{"formula": "trigonal PbZrNAs", "sg": "P3m1, No. 156", "case": "at 2 GPa", "xc": "LDA", "volume [Å³ per atom]": 20.6}